Computed values

a single Co adatom on monolayer h-BN under 1.5% of biaxial tension | r2SCAN+rVV10 | shortest interatomic distance to B at the equilibrium adsorption site (lowest in energy): 2.33 angstrom | adsorption height at the most stable site, measured from the clean surface's topmost atom: 1.80 angstrom | Bader charge in the most favourable adsorption site: 0.13 e | magnitude of the adatom's Hirshfeld magnetic moment (spin only) at the lowest-energy site: 2.78 μ_B